Computed values

interstitial hydrogen near the interface between amorphous Y2O3 and the underlying amorphous SiO2, depth 5.6 Å in amorphous Y2O3 measured from interface 2, bonds to 1 O and 1 Y in the +1 charge state and to 4 Y in the -2 state
functional: HISS
remark: one site in one model; its depth differs with its charge; the same calculation in HSE06 missed its lab check
+1/-1 trap level above the valence band edge of amorphous Y2O3: 3.35 eV